Within DFT-PBEsol, AgCuCdSnSe$_3$S in P1 is found to have an enthalpy of formation of -0.33 eV atom⁻¹.